Computed values

PBEsol gives Pb<sub>2</sub>SnSiO<sub>8</sub> (P2/m, monoclinic) a G<sub>Hill</sub> of 68.91 GPa, a polycrystalline Young's modulus (Hill) of 182.4 GPa, a ν (Hill average) of 0.324, a longitudinal sound speed in the polycrystalline material of 5.765 km/s, an aggregate shear-wave velocity V<sub>S</sub> of 2.943 km/s and a θ<sub>D</sub>^el of 428.9 K.
LAK predicts that VRu<sub>3</sub>Ta<sub>2</sub>N<sub>6</sub> (P-6m2, hexagonal) has a mean atomic volume of 10.8 Å3/atom.
LAK gives Au<sub>2</sub>Nb (P6/mmm, hexagonal) a density of states N(E) averaged over approximately E<sub>F</sub> ± 0.2 eV of 0.293 states/eV per atom and an average Fermi velocity of 6.409 10⁵ m/s.
HSE06 predicts that AlIn<sub>3</sub>AsSb<sub>3</sub> (Cm, monoclinic) has a m<sub>h</sub>* (harmonic average over directions) of 0.088 mₑ.